## Co8Ge2B3 [Pmmn]
DFT-r2SCAN results
average net Bader charge per Co atom: 0.14 e
average net Bader charge per Ge atom: -0.07 e
average net Bader charge per B atom: -0.33 e

## C10H12ClF6N4OPPtS [P-1]
r2SCAN+rVV10 results
binding energy per atom relative to free atoms (SOC included): 4.61 eV per atom

## Pb2OF2 [P42/nmc]
DFT-r2SCAN results
calculated hydrostatic deformation potential of the lowest direct gap (dE/d ln V): 0.05 eV
bulk modulus: 33.3 GPa

## Sc3Rh3GeAs2 [P-62m]
DFT-r2SCAN results
average volume per atom: 16.3 A^3/atom